Task: estimate the r2SCAN meta-GGA result for V_O with SH added, near the amorphous HfO2/amorphous In2O3 interface (0.6 Å into the a-In2O3 from interface 1) (remark: one site in one model; a lower state of another sort isn't counted; a lower structure may be missing; the passivant doesn't stay bonded at the defect; includes a wider rearrangement of the stack; its depth differs with its charge; not checked against measurements).
Answer: binding energy (positive if bound) relative to a free SH radical (Fermi level at the VBM of amorphous In2O3) 4.27 eV